Calculated properties

r²SCAN gives enstatite (magnesium metasilicate) a calculated bandgap energy of 5.69 eV. In the lab, it shows a band gap of 8.8 eV (enstatite, 300 K, normal-incidence specular reflectance). HSE06+D3 gives NaTaSiO5 (space group C2/c) a calculated min. direct gap of 5.59 eV, a calculated E_gap with SO coupling of 5.53 eV, a density of 5.45 g cm⁻³ and an energy relative to the most stable decomposition products of -13 meV per atom. HSE06 gives CaCdSi2As4 (space group I-4, #82) (carriers: holes) a smallest eigenvalue of the HSE06 hole effective mass tensor of 0.11 m0, a HSE06-calculated hole mass m_h along the highest-mass direction of 0.60 m0, an assured HSE06 hole DOS effective mass of 0.32 m0, a hole Fermi surface complexity factor (HSE06) of 1.5, an assured hole Fermi surface complexity factor (HSE06) of 1.5 and a smallest HSE06 direct gap between the top two valence bands near the band edge of 0.69 eV. PBEsol predicts that V2SiAs (space group P-6m2, #187) has a shear modulus μ of 65 GPa and an E-modulus of 173 GPa. r2SCAN, quasi-harmonic to first order gives AlSbO4 (space group I41md) a r2SCAN-calculated average linear thermal expansivity at T = 300 K of 4.6 ppm/°C, a mean α_L (r²SCAN, 300–1000 K) of 6.3 ppm/°C, a r2SCAN-calculated mean Grüneisen constant at 300 K of 1.07 and a thermal pressure coefficient αK_T at 300 K calculated with r²SCAN of 2.94 MPa/K. r²SCAN predicts that Ti2MoSi2N6 (space group P63/mmc, #194) has a shear modulus μ of 74 GPa and an E-modulus of 183 GPa. r2SCAN+rVV10 predicts that the (01-14) surface of InAl2BiSb2 (space group P3m1) has a γ_surf of 0.59 J m⁻². r2SCAN+rVV10 gives a (111) slab of LuS2 (space group P4/nmm, #129) a vacuum work function of 4.79 eV. r²SCAN predicts that a (10-13) slab of MgTi4GeN4 (space group P63/mmc, #194) has a γ_surf of 2.00 J m⁻². r²SCAN gives the (11-23) surface of MgV2B6 (space group R-3m) a γ_surf of 2.68 J m⁻². r²SCAN gives a (110) slab of Ti4ON4 (space group I4/m, #87) a vacuum work function of 3.62 eV. r²SCAN predicts that ordered CaSn0.5Ge0.5O3 (space group R3, #146) has a magnetic moment of 0.00 μB/atom. r2SCAN+rVV10 predicts that Mg3ZnO2(NO3)(OH)3 (space group P21, #4) has a magnetic moment of 0.00 μB/atom. HSE06 gives GaAl4P5 (space group Cmc21) a calculated min. direct gap of 2.89 eV and a calculated E_gap with SO coupling of 2.51 eV. Boltzmann equation in r2SCAN+U predicts that Er3Ni2Sb3O14 (space group C2, #5) (temperature: 300) has a mean relative phonon linewidth at 300 K (r2SCAN+U) of 4.1 % and a relative contribution of phonon coherences to the lattice thermal conductivity at 300 K (BTE, r2SCAN+U) of 22.49 %. HSE06 gives Hf2(BO4)(PO4) (space group I-4m2, #119) a calculated bandgap energy of 5.80 eV.